Simulation summary

crystal  symmetry  functional  density [g/cm³]  energy above competing phases [meV/atom]
Sc4Hf3O12  P-1  PBEsol  6.91  18